compound	symmetry	measured	theory	result
Ba2Cu2NpSe5	No. 12	-	r2SCAN+rVV10 shifted to the HSE06 gap	refractive index n (λ → ∞) 2.76; high-frequency dielectric constant 7.61; RI at 589 nm 2.70; long-wavelength refractive-index anisotropy 0.313; birefringence (λ = 589 nm) 0.234; absorption threshold for vertical transitions at α = 1 μm⁻¹ 1.43 eV
FeLiO8S2	No. 4	-	r2SCAN+U shifted to the HSE06 gap	refractive index n (λ → ∞) 1.76; high-frequency dielectric constant 3.10; RI at 589 nm 1.81; long-wavelength refractive-index anisotropy 0.006; birefringence (λ = 589 nm) 0.011; Abbe's number 17
Li2NpS6Sc2	No. 12	-	r2SCAN shifted to the HSE06 gap	refractive index n (λ → ∞) 2.38; high-frequency dielectric constant 5.64; RI at 589 nm 2.51; long-wavelength refractive-index anisotropy 0.199; birefringence (λ = 589 nm) 0.248; Abbe's number 13
CaO3P	No. 14	-	r2SCAN shifted to the HSE06 gap	refractive index n (λ → ∞) 1.62; high-frequency dielectric constant 2.62; RI at 589 nm 1.63; long-wavelength refractive-index anisotropy 0.044; birefringence (λ = 589 nm) 0.046; Abbe's number 58
RbLi2Br3	Immm	-	r2SCAN+rVV10 shifted to the HSE06 gap	refractive index n (λ → ∞) 1.71; high-frequency dielectric constant 2.93; RI at 589 nm 1.74; long-wavelength refractive-index anisotropy 0.016; birefringence (λ = 589 nm) 0.019; Abbe's number 39
CoErH6	No. 166	-	r2SCAN shifted to the HSE06 gap	refractive index n (λ → ∞) 2.51; high-frequency dielectric constant 6.31; RI at 589 nm 2.65; long-wavelength refractive-index anisotropy 0.093; birefringence (λ = 589 nm) 0.115; absorption threshold for vertical transitions at α = 1 μm⁻¹ 3.44 eV
Br6Li2NaSc	No. 5	-	r2SCAN+rVV10 shifted to the HSE06 gap	refractive index n (λ → ∞) 1.83; high-frequency dielectric constant 3.34; RI at 589 nm 1.87; long-wavelength refractive-index anisotropy 0.023; birefringence (λ = 589 nm) 0.027; Abbe's number 27
La13Gd3O24	C2	-	r2SCAN shifted to the HSE06 gap	refractive index n (λ → ∞) 1.95; high-frequency dielectric constant 3.79; RI at 589 nm 1.98; long-wavelength refractive-index anisotropy 0.003; birefringence (λ = 589 nm) 0.003; Abbe's number 37
Cd2Mg2Se3Te	No. 5	-	r2SCAN+rVV10 shifted to the HSE06 gap	refractive index n (λ → ∞) 2.33; high-frequency dielectric constant 5.41; RI at 589 nm 2.50; long-wavelength refractive-index anisotropy 0.007; birefringence (λ = 589 nm) 0.011; absorption threshold for vertical transitions at α = 1 μm⁻¹ 2.45 eV
C8H18Cl2N2O2Zn	No. 2	-	r2SCAN+rVV10 shifted to the HSE06 gap	refractive index n (λ → ∞) 1.61; high-frequency dielectric constant 2.60; RI at 589 nm 1.63; long-wavelength refractive-index anisotropy 0.055; birefringence (λ = 589 nm) 0.057; Abbe's number 62
HgInAlTe4	I-4	-	r2SCAN+rVV10 shifted to the HSE06 gap	refractive index n (λ → ∞) 2.98; high-frequency dielectric constant 8.86; RI at 589 nm 3.59; long-wavelength refractive-index anisotropy 0.090; birefringence (λ = 589 nm) 0.150; absorption threshold for vertical transitions at α = 1 μm⁻¹ 1.83 eV
LiTiCl4	P2/m	LiTiCl4 (phase not stated): refractive index = 1.945 (single crystal, greatest principal value)	r2SCAN+U+rVV10 shifted to the HSE06 gap	refractive index n (λ → ∞) 1.87; high-frequency dielectric constant 3.49; RI at 589 nm 1.92; long-wavelength refractive-index anisotropy 0.137; birefringence (λ = 589 nm) 0.162; Abbe's number 24
gadolinium pyrosilicate	No. 12	-	r2SCAN shifted to the HSE06 gap	refractive index n (λ → ∞) 1.74; high-frequency dielectric constant 3.02; RI at 589 nm 1.76; long-wavelength refractive-index anisotropy 0.056; birefringence (λ = 589 nm) 0.059; Abbe's number 62
N8Na3NpU3	No. 166	-	r2SCAN shifted to the HSE06 gap	refractive index n (λ → ∞) 2.43; high-frequency dielectric constant 5.89; RI at 589 nm 2.56; long-wavelength refractive-index anisotropy 0.544; birefringence (λ = 589 nm) 0.631; absorption threshold for vertical transitions at α = 1 μm⁻¹ 2.56 eV
CaO8PtV2	No. 164	-	r2SCAN shifted to the HSE06 gap	refractive index n (λ → ∞) 2.16; high-frequency dielectric constant 4.68; RI at 589 nm 2.26; long-wavelength refractive-index anisotropy 0.008; birefringence (λ = 589 nm) 0.028; Abbe's number 15
Ba3Cu2Mg2Sb4	No. 164	-	r2SCAN+rVV10 shifted to the HSE06 gap	refractive index n (λ → ∞) 3.25; high-frequency dielectric constant 10.6; RI at 589 nm 4.31; long-wavelength refractive-index anisotropy 0.298; birefringence (λ = 589 nm) 0.176; absorption threshold for vertical transitions at α = 1 μm⁻¹ 1.38 eV